DFT results

When YMoO3 (space group Pnma) (start: r²SCAN) is calculated with G0W0 from r2SCAN, the r2SCAN+G0W0 band gap is 2.44 eV, the minimum direct quasiparticle gap within a single spin channel (G_0W_0, r²SCAN starting point) is 2.44 eV, the CBM exchange splitting ΔE_ex (G₀W₀/r²SCAN) is 0.00 eV and the spin splitting ΔE_VBM (G₀W₀/r²SCAN) is 0.00 eV.